crystal  case  theory  remark  result
m-ZrO2 (001) slab in vacuum (P21/c, 6 cation layers)  with 1 HCl taken up on each face per 27 Å² cell  r2SCAN+rVV10  not checked against measurements; sensitive to the arrangement of H  effective coordination number in cation layer 1, counted from the surface with the higher vacuum level 5.5; effective coordination number in cation layer 2, counted from the surface with the higher vacuum level 6.7; effective coordination number in cation layer 3, counted from the surface with the higher vacuum level 6.7; effective coordination number in cation layer 4, counted from the surface with the higher vacuum level 6.7; effective coordination number in cation layer 5, counted from the surface with the higher vacuum level 6.7; effective coordination number in cation layer 6, counted from the surface with the higher vacuum level 5.5
m-HfO2 (100) slab in vacuum (P21/c, 6 cation layers)  at -1.5% biaxial strain, bare  r2SCAN+rVV10  not checked against measurements  effective coordination number in cation layer 1 from the surface, averaged over both faces 5.4; effective coordination number in cation layer 2 from the surface, averaged over both faces 6.8; effective coordination number in cation layer 3 from the surface, averaged over both faces 6.8
a free-standing (101) film of 12 cation layers cut from polar orthorhombic (Pca21) Hf0.5Zr0.5O2  polar axis c, Hf and Zr in alternate planes, 1×2 cell, with 1 × (O²⁻ added on the positive face and O²⁻ taken off on the negative face) per 74 Å² cell  r2SCAN+rVV10  not checked against measurements  ECoN in cation layer 1 (numbered from the positive face of the polarization) 4.8; ECoN in cation layer 2 (numbered from the positive face of the polarization) 6.2; ECoN in cation layer 3 (numbered from the positive face of the polarization) 6.7; ECoN in cation layer 4 (numbered from the positive face of the polarization) 6.8; ECoN in cation layer 5 (numbered from the positive face of the polarization) 6.8; ECoN in cation layer 6 (numbered from the positive face of the polarization) 6.8
anatase TiO2 (100) (bulk I41/amd, free-standing slab, 8 cation layers)  2×1 cell, with 7 H2O taken up on each face per 72 Å² cell  r2SCAN+rVV10  not checked against measurements  effective coordination number in cation layer 1 from the surface, averaged over both faces 5.5; effective coordination number in cation layer 2 from the surface, averaged over both faces 5.9; effective coordination number in cation layer 3 from the surface, averaged over both faces 5.9; effective coordination number in cation layer 4 from the surface, averaged over both faces 6.0
freestanding MgO thin film with (110) surfaces and 10 cation layers derived from the Fm-3m rocksalt structure  2×2 cell, with 1 × (3 O replaced by 2 N) on each face per 50 Å² cell  r2SCAN+rVV10  not checked against measurements  effective coordination number in cation layer 1 from the surface, averaged over both faces 3.4; effective coordination number in cation layer 2 from the surface, averaged over both faces 5.1; effective coordination number in cation layer 3 from the surface, averaged over both faces 5.9; effective coordination number in cation layer 4 from the surface, averaged over both faces 6.0; effective coordination number in cation layer 5 from the surface, averaged over both faces 6.0
free-standing α-Ga2O3(0001) thin film (corundum, R-3c, 5 cation layers)  indexed on a 5.0 × 5.0 × 13.4 Å cell, bare  r2SCAN+rVV10  not checked against measurements  effective coordination number in cation layer 1 from the surface, averaged over both faces 4.3; effective coordination number in cation layer 2 from the surface, averaged over both faces 5.9; effective coordination number in cation layer 3 from the surface, averaged over both faces 5.6
free-standing SnO2 in the rutile structure (P42/mnm, (100) slab, thickness = 6 cation layers)  2×1 cell, with 1 × (O replaced by 2 F) on each face per 30 Å² cell  r2SCAN+rVV10  not checked against measurements  effective coordination number in cation layer 1 from the surface, averaged over both faces 5.3; effective coordination number in cation layer 2 from the surface, averaged over both faces 6.0; effective coordination number in cation layer 3 from the surface, averaged over both faces 6.0